DFT results

Crystal, Symmetry, Theory, Real permittivity ε′ at 633 nm, "Optical dielectric constant (imaginary part, 633 nm)"
Al2FePd, "P4/mmm, #123", r²SCAN, 6.1, 20
AlB4Mg, "Pbam, #55", r²SCAN, 1.7, 13
NbNi6Ti, "P-6m2, #187", r²SCAN, 14, 46
La2Ni4P3Sb, "P-4m2, #115", r²SCAN, 3.5, 15
Sb2Te3, "Fdd2, #43", r2SCAN+rVV10, 1.4, 36
Ag3Al4InSr2, "P-4m2, #115", r²SCAN, -7.8, 18
Au5BaGa2, "Immm, #71", r²SCAN, -10, 21
Nb4SiB, P4/mcc, r²SCAN, 1.9, 29
ScTl, "P4/mmm, #123", r²SCAN, 2.9, 22
MgRuSn, "Fdd2, #43", r²SCAN, 11, 21
Sc4MgPdAl2, R-3m, r²SCAN, -2.2, 19
HfPd2Pt, "I4/mmm, #139", r²SCAN, 14, 15
Al2Cu5Zn, "P4/mmm, #123", r²SCAN, -4.7, 2.7
AlGaIrRu, "Pmmm, #47", r²SCAN, 3.9, 7.5
Mn4NbPt, "F-43m, #216", r²SCAN, -0.25, 34
Cr2AlC, R-3m, r²SCAN, -4.4, 25
InMg6Pd2, "Immm, #71", r²SCAN, -21, 15
CoRhY2, "P4/mmm, #123", r²SCAN, 2.1, 15
V3MoB4, Pmm2, r²SCAN, -1.4, 23
C2GaHf4, "Cmcm, #63", r²SCAN, 5.3, 14
CuSn2, "Pnma, #62", r²SCAN, -30, 27
Ba3Mg2Zn4, "C2/m, #12", r²SCAN, -6.2, 7.9
Ag3Ca2Zn, "Cm, #8", r²SCAN, -14, 14
BiMgPt5, "P4/mmm, #123", r²SCAN, -9.0, 32
AlHfPdRh, "F-43m, #216", r²SCAN, 1.1, 8.6
B2Ir7Y3, "R-3m, #166", r²SCAN, -4.1, 30
Ac4AlTe3, Pm-3m, r2SCAN+rVV10, 0.67, 7.8
BiLa3Ru, "P6_3/mmc, #194", r2SCAN+rVV10, 6.1, 22
LaAg5, P6/mmm, r²SCAN, -6.1, 9.6
AgMg2Sn, "P4/mmm, #123", r²SCAN, -20, 17
Ca2Ir4MgP3, "P-4m2, #115", r²SCAN, 1.9, 18
Re24Ti5, "I-43m, #217", r²SCAN, 8.6, 42